DFT results

Task: estimate the PBEsol result for a neutral Vac_N center in beta-Zr₂N₂S (30-atom cell, from the pure elements).
Answer: formation energy E_f 3.01 eV

Task: estimate the rev-vdW-DF2 result for a neutral S vacancy (site 1 of 3) in Ta2PdS6 [C2/m] (27-atom cell, from the pure elements) (remark: doubtful: it includes the strain energy of another functional's geometry).
Answer: formation energy E_f 2.15 eV

Q: What does LDA give for a neutral Vac_Al center (site 1 of 3) in D023 zirconium trialuminide [I4/mmm] (40-atom cell, Al-rich) (remark: doubtful: it includes the strain energy of another functional's geometry)?
A: The formation energy E_f is 2.15 eV.

Q: What does PBEsol give for a neutral Sc vacancy in Sc2YGaN4 [Pmmm] (32-atom cell, from the pure elements)?
A: The formation energy E_f is 9.10 eV.

Q: What does LDA give for a neutral Vac_O center in α-tin(II) oxide (under -0.75% of biaxial strain in the (001) plane, 32-atom cell, O-rich) (remark: doubtful: it includes the strain energy of another functional's geometry)?
A: The formation energy E_f is 4.16 eV.

Q: What does PBEsol give for a neutral Nᵢ center in TiZrHfN₃ [P3m1] (under +1.5% of biaxial strain in the (0001) plane, 24-atom cell, from the pure elements)?
A: The formation energy E_f is 3.22 eV.

Q: What does PET-OMAD-S (machine-learned potential) give for a neutral Vac_Ti center (site 1 of 2) in WTaTi₂N₂ [P4mm] (24-atom cell, from the pure elements)?
A: The formation energy E_f is 2.68 eV.

Q: What does rev-vdW-DF2 give for a neutral Vac_Ta center in Ta₆CN₂ [P312] (27-atom cell, from the pure elements) (remark: doubtful: it includes the strain energy of another functional's geometry)?
A: The formation energy E_f is 3.77 eV.

Q: What does PBEsol give for a neutral Vac_Zn center in SnZnTi₂ [Pmmm] (32-atom cell, from the pure elements)?
A: The formation energy E_f is 2.08 eV.

Q: What does TPSS give for a neutral Al_Sc center in AlScY₂N₄ [R-3m] (32-atom cell, from the pure elements) (remark: doubtful: it includes the strain energy of another functional's geometry)?
A: The formation energy E_f is 2.21 eV.

Task: estimate the PBEsol result for a neutral Vac_P center (site 5 of 6) in Al₅GaP₆ [Cm] (36-atom cell, from the pure elements) (remark: doubtful: it includes the strain energy of another functional's geometry).
Answer: formation energy E_f 4.02 eV

Task: estimate the SevenNet-0 (machine-learned potential) result for a neutral Vac_O center (site 3 of 9) in lanthanum yttriate [P3m1] (45-atom cell, from the pure elements).
Answer: formation energy E_f 5.16 eV

Q: What does PBEsol give for a neutral K vacancy (site 2 of 2) in K3Ca2SbO6 [Fddd] (24-atom cell, from the pure elements)?
A: The formation energy E_f is 3.13 eV.

Task: estimate the PET-MAD-S 1.6 (machine-learned potential) result for a neutral Vac_Te center in Cu₃TeS₃Cl [Cm] (under +0.5% of biaxial strain in the (11-20) plane, 32-atom cell, from the pure elements).
Answer: formation energy E_f 2.07 eV

Q: What does PBE give for a neutral Re_Nb center in ReNbSi₄ [C2/m] (36-atom cell, from the pure elements)?
A: The formation energy E_f is 0.94 eV.

Task: estimate the r²SCAN+D3(BJ) result for a neutral Vac_As center (site 3 of 5) in Ga₆PAs₅ [P3m1] (36-atom cell, from the pure elements) (remark: doubtful: it includes the strain energy of another functional's geometry).
Answer: formation energy E_f 3.75 eV

Task: estimate the PBEsol result for a neutral Vac_Ag center (site 2 of 2) in Ag₃Mg [I4/mmm] (32-atom cell, Ag-rich).
Answer: formation energy E_f 1.01 eV

Q: What does PBEsol give for a neutral Lu_Cu center (6-fold site) in Cu₅Lu [I-4m2] (under -2% of biaxial strain in the (001) plane, 24-atom cell, Cu-rich)?
A: The formation energy E_f is 2.74 eV.

Q: What does MACE-MPA-0 (machine-learned potential) give for a neutral Vac_Ge center in PtGeSb₂Te₅ [P3m1] (36-atom cell, from the pure elements) (remark: doubtful: it includes the strain energy of another functional's geometry)?
A: The formation energy E_f is -0.52 eV.

Q: What does SevenNet-0+D3(BJ) (machine-learned potential) give for a neutral Vac_S center (site 3 of 3) in Sn₂Zr₂S₅Se₃ [Cm] (24-atom cell, from the pure elements)?
A: The formation energy E_f is 1.61 eV.

Task: estimate the vdW-DF-C09 result for a neutral Se vacancy (site 3 of 3) in HfZrSe3Te [P3m1] (24-atom cell, from the pure elements) (remark: doubtful: it includes the strain energy of another functional's geometry).
Answer: formation energy E_f 4.08 eV

Task: estimate the PBEsol result for a neutral Ni_P center (site 1 of 2) in Ni₄ZrSrP₄ [C2/m] (30-atom cell, from the pure elements).
Answer: formation energy E_f 1.67 eV

Q: What does r2SCAN give for a neutral Hᵢ center in tungsten hemicarbide [P-31m] (27-atom cell, W-rich)?
A: The formation energy E_f is 0.61 eV.

Task: estimate the PBEsol result for a neutral Vac_Cu center in Al₅CuMo₂ [P4/mmm] (32-atom cell, from the pure elements) (remark: doubtful: it includes the strain energy of another functional's geometry).
Answer: formation energy E_f 1.66 eV